Computed values

Formula	Case	Theory	Result
isolated neutral Mg–Bi atom pair	lowest state identified, negative values mean the bismuth end is negative	scalar-relativistic r2SCAN	dipole moment (0.25 Å apart) 0.30 D; dipole moment (0.3 Å apart) 1.73 D; dipole moment (0.35 Å apart) 2.70 D; dipole moment (0.4 Å apart) 1.68 D; dipole moment (0.45 Å apart) -0.62 D; dipole moment (0.5 Å apart) -1.29 D
gaseous SnH3(tBu)	name: (tert-butyl)trihydridotin	ωB97M-V without VV10//ωB97X-D3(BJ)	dipole moment 0.92 D
gaseous GeH2(GeH3)	name: (germyl)dihydridogermanium	ωB97M-V without VV10//ωB97X-D3(BJ)	dipole moment 0.17 D
gaseous SiCpF3	-	PBE0-D3(BJ)	dipole moment 2.16 D; HOMO energy -6.97 eV; calculated HOMO-LUMO gap 5.99 eV; zero-point energy 245.0 kJ/mol; standard entropy at 298 K 380 J/(mol K); harmonic wavenumber of the strongest infrared band 964 cm-1
gaseous SbOBr	name: bromooxoantimony	ωB97M-V without VV10//ωB97X-D3(BJ)	dipole moment 3.76 D
gaseous Hf(CH3CH2NCH3)4	-	ωB97X-D3(BJ)	dipole moment 0.20 D
gaseous Si(CF3)Cl	name: chloro(trifluoromethyl)silicon	ωB97M-V without VV10//ωB97X-D3(BJ)	dipole moment 1.94 D
gaseous WO2Cl	-	ωB97X-D3(BJ)	dipole moment 2.35 D